First-principles data

[r2SCAN] ZrTaCoSi2 (space group No. 119): net moment = 0.41 μB/atom
[r2SCAN] LaRh6Se8 (space group No. 148), B dopant on a Se site (3-fold site), 1 in every 16 substituted: substitution energy = 1.98 eV
[BEEF-vdW] (100)-oriented LaYBi surface (space group No. 129), 11.5 Å thick film (remark: doubtful: it includes the strain energy of another functional's geometry): surface energy = 0.93 J/m2
[BEEF-vdW] (110)-oriented V5WRu4 surface (space group No. 123), 6.3 Å thick film: density of states within about 0.2 eV of the Fermi level = 1.004 states/eV per atom
[HSE06] A15 Mo3Ge, Sb dopant on a Mo site, 1 in every 24 substituted: substitution energy = 3.26 eV
[HSE12s+SOC] Sr5Se4Te (space group I4/m), (100) surface, 19.9 Å film: computed smallest direct gap = 2.791 eV
[MS0] sodalite-type Cd4Al6O12S, neutral Cd vacancy, 46-atom simulation cell, with respect to the elemental phases (remark: doubtful: it includes the strain energy of another functional's geometry): defect formation energy = 5.95 eV
[SCAN+rVV10] WMoS4, neutral S on the Mo site in a sheet, 24 atoms/cell: ionization energy = 5.45 eV
[HSE06] antiperovskite Rb3AuO (space group No. 221), neutral H at an interstitial site, 40 atoms/cell: computed widest gap near the Fermi level = 0.424 eV, largest spin moment on one atom = 0.087 μB
[r2SCAN] CuB2SnO6 (space group No. 2), neutral O vacancy (site 2 of 3), 30 atoms/cell: net spin moment of the cell = 1 μB, largest spin moment on one atom = 0.502 μB
[OFR2] MgPtAl5 (space group P4/mmm), neutral Al vacancy (12-fold site), 28-atom cell, from the pure elements (remark: doubtful: it includes the strain energy of another functional's geometry): defect formation energy = 1.50 eV
[PBEsol] Pb2HgS2I2 (space group No. 12): elastic Debye temperature = 125.2 K
[HSE06] (100)-oriented Ir3Se2Te4 surface (space group No. 12), 9.7 Å thick film (remark: doubtful: it includes the strain energy of another functional's geometry): surface energy = 0.92 J/m2
[PBEsol] Mn4Al3Zn (space group Im-3m): volume = 12.4 Å³/atom
[LDA] MgMoF6 (space group C2/m), sheet, 2 layers: work function = 6.12 eV
[r2SCAN] B2 PdCu (space group Pm-3m), Mo substituting for Cu, 1 in 16 (remark: doubtful): density of states within about 0.4 eV of the Fermi level = 0.479 states/eV per atom
[r2SCAN] (101)-oriented MoRh3Zn2 surface (space group No. 123), 5.4 Å thick film: density of states within about 0.2 eV of the Fermi level = 0.604 states/eV per atom
[r2SCAN] Hf6Zr2CN7 (space group Pmmm), P substituting for N (site 5 of 5), 1 in 14 (remark: doubtful): substitution energy = 3.30 eV
[PBEsol] Ca2PtSi (space group No. 11): lattice constant a = 5.456 Å, lattice constant b = 4.296 Å, lattice constant c = 8.332 Å, density = 5.282 g/cm³, mean distance to the nearest neighbour = 2.658 Å, β of the conventional cell = 102.4 °
[r2SCAN] Ti4CrAlC2 (space group No. 187) (remark: without LO-TO splitting): top optical phonon = 637 cm-1
[HISS] (010)-oriented wolframite-type MgMoO4 surface (space group No. 13), 5.7 Å thick film: ionization energy = 8.90 eV
[MACE-MPA-0 (machine-learned potential)] Bi6O8ICl (space group I4/mmm): shear modulus (Hill average) = 26.53 GPa, Young's modulus (Hill average) = 70.47 GPa, highest zone-centre vibration of the computed cell = 507.3 cm⁻¹, energy of mixing from Bi3O4I and Bi3O4Cl in the P4/mmm structure = 6.830 meV/atom, Poisson's ratio (Hill average) = 0.328, longitudinal speed of sound in a polycrystal = 3.524 km/s
[HSE06] AuCu5 (space group No. 189), neutral Cu vacancy (next to 2 Au and 10 Cu), 36 atoms/cell: density of states within about 0.4 eV of the Fermi level = 0.232 states/eV per atom
[HSE06+BSE] CdI2 (space group No. 164), free-standing 2D crystal, 2L: binding energy of the lowest direct exciton = 0.765 eV, energy of the lowest bright exciton = 3.108 eV